DFT results

## an O vacancy near the interface of amorphous HfO2 on amorphous InGaZn4O7, 2.7 Å into the amorphous InGaZn4O7 from interface 1, at a site bonded to 1 Ga + 3 Zn
hybrid DFT (HSE06) results
remark: one site in one model; one charge is only metastable; includes a wider rearrangement of the stack; not converged with the cell's size; a lower structure may be missing; this method missed its lab check
E(+2/+1) − EV, with EV of amorphous InGaZn4O7: 3.60 eV
CTL (+2/+1) depth below the a-InGaZn4O7 CBM: -1.13 eV
E(+2/+1) − EV, with EV of amorphous HfO2: 3.30 eV
CTL (+2/+1) depth below the a-HfO2 CBM: 2.26 eV

## missing O atom near the interface of amorphous Al2O3 with amorphous InGaZn4O7, 0.2 Å into the a-Al2O3 from interface 1
TASK results
remark: one site in one model; a metastable level in HSE06; a nearby site is lower; a lower state of another sort isn't counted; the same calculation in HSE06 missed its lab check
E(+1/0) − EV, with EV of amorphous InGaZn4O7: 1.26 eV